| Crystal | Symmetry | System | Functional | γ_surf [J m-2] |
|---|---|---|---|---|
| Sr3AlHfTaO9 | P3c1 | (01-13) surface | DFT (r2SCAN) | 1.36 |